DFT results

Compound, Space group, Method, Elastic-constant Debye temperature TD [K]
BaAu2SiS2Se2, P21212, MACE-MPA-0 (machine-learned potential), 106.4
tetragonal potassium indium bromide (K3In2Br5), No. 139, DFT-PBEsol, 146.6
cubic zinc lead sulfide (ZnPb3S4), No. 221, DFT-PBEsol, 249.3
tetragonal intermetallic TaPt, No. 123, DFT-PBEsol, 339.9
monoclinic Ba2GeTe4, No. 11, PET-OMat-S (machine-learned potential), 120.7
TiPtCo2, P21/m, PET-OMat-S (machine-learned potential), 364.3
monoclinic intermetallic Y3Ag2Al, No. 12, DFT-r2SCAN, 254.4
RbCdInI6, P312, DFT-PBEsol, 86.96